TiSiC2 (P63mc), (11-20) surface, 8.0 Å film; HSE; VBM depth below vacuum: 4.74 eV
Zr3MoC4 (R-3m), B substituting for C (next to 3 Mo and 3 Zr), 25% B; TPSS; electronic DOS in a window of about ±0.4 eV centered on the Fermi energy: 0.260 states/eV per atom
CuGaI4 (C2/m); LDA (remark: doubtful: it includes the strain energy of another functional's geometry); heat of formation: -0.60 eV/atom
AlIn₂As₂Sb (No. 156), Si atom occupying a Sb lattice site (Si_Sb), at a (0001) biaxial strain of -1.6% (ordered structure's axes), site fraction 1/4; GGA-PBEsol (remark: doubtful); cell spin magnetic moment: 0.001 μB; maximum site-projected spin moment: 0.000 μB